First-principles data

the stannite copper cadmium germanium sulfide(1 0 0) surface (13.6 Å thick) was studied in r²SCAN, where its electron affinity equals 5.07 eV.

the orthorhombic Mg1 S3 Zn2(0 1 0) surface in Imm2 (17.4 Å thick) was studied in r²SCAN, where its electron affinity equals 3.52 eV.